formula, method, work of separation [J/m²], work of adhesion (at most twice the metal's surface energy) [J/m²], contact angle [degrees], spacing [Å]
TiN(001) on a B-terminated Mo₂B(001) substrate, r²SCAN+rVV10, 2.25, 2.25, 75, 1.36